{"formula": "Na2BiCuCl6 (sodium bismuth copper chloride)", "sg": "R3", "case": "ion: Na, by: vacancy", "xc": "the learned potential PET-MAD (on structures that it relaxed and DFT didn't)", "sodium vacancy migration energy E_m (machine-learning interatomic potential) [eV]": 0.54, "Na vacancy migration barrier for 3D diffusion (machine-learning potential) [eV]": 0.55}
{"formula": "TlCl", "sg": "Cmcm", "xc": "DD-r2SCANH with spin-orbit coupling", "offset of the lowest direct gap above the band gap computed with DD-r²SCANH [eV]": 0.11}
{"formula": "SrGaN (strontium gallium nitride)", "sg": "P4/nmm", "xc": "r²SCAN", "photon-energy span of the optically clear window above the lowest-lying plasmon mode [eV]": 0.00, "spectral width of the hyperbolic region [eV]": 0.26, "chroma √(a*² + b*²)": 14, "lightness L*": 59, "a*": 10, "yellowness (b*)": 10}
{"formula": "Li2SrTiO4 (lithium strontium titanium oxide)", "sg": "I-42m", "xc": "r²SCAN", "average volume per atom [Å³/atom]": 12}
{"formula": "Tl2SrS2", "sg": "R-3m", "xc": "r2SCAN, averaged at 300 K", "average hole effective mass [m_0]": 0.43}
{"formula": "La2MgSi3O10", "sg": "P-1", "xc": "r²SCAN", "average volume per atom [Å³/atom]": 12}
{"formula": "Mg9Se8I2", "sg": "R-3m", "xc": "r2SCAN, of the electrons alone, at long wavelengths", "optical birefringence": 0.054, "refractive index n": 2.321}
{"formula": "NaBeBr3 (sodium beryllium bromide)", "sg": "C2/c", "xc": "r2SCAN+rVV10", "remark": "without LO-TO splitting", "maximum zone-center phonon frequency (no LO-TO splitting) [cm-1]": 550}
{"formula": "CaLa2GeBr4", "sg": "P-3m1", "case": "gap: G0W0, wavelength: 1064, thickness: 500", "xc": "r2SCAN+rVV10 with independent particles and G0W0's gap", "IPA optical dielectric constant": 7.95}
{"formula": "A15 Mo3Ge", "xc": "r²SCAN", "theoretical density [g/cc]": 9.96, "energy above the convex hull of competing phases [meV per atom]": -85, "cohesive energy E_c [eV/atom]": 5.35, "electronic density of states at the Fermi level N(E_F) [per eV per atom]": 0.46, "experiment": "density = 9.7 g/cm³ (cubic)"}
{"formula": "PtAu intermetallic", "sg": "P4/nmm", "xc": "phonons alone in r2SCAN, at 300 K", "mean free path of conduction electrons at 300 K with the r2SCAN meta-GGA [nm]": 12.8}
{"formula": "WO2Cl2·H2O", "sg": "Pmn21", "xc": "r²SCAN", "average volume per atom [Å³/atom]": 16}
{"formula": "Ca6NiGe (calcium nickel germanide)", "sg": "Amm2", "xc": "r²SCAN", "theoretical density [g/cc]": 2.42, "cohesive energy E_c [eV/atom]": 2.83}
{"formula": "LiRh2Sb (lithium rhodium antimonide)", "sg": "P6_3/mmc", "xc": "r²SCAN", "remark": "the magnetic order is undecided", "magnetization M [Bohr magnetons per atom]": 0.2}
{"formula": "SrHg3Bi intermetallic", "sg": "I4mm", "xc": "r²SCAN", "average volume per atom [Å³/atom]": 30}
{"formula": "LiCu2VS4 (lithium copper vanadium sulfide)", "sg": "P-42m", "xc": "r²SCAN", "enthalpy of formation [eV/atom]": -0.9}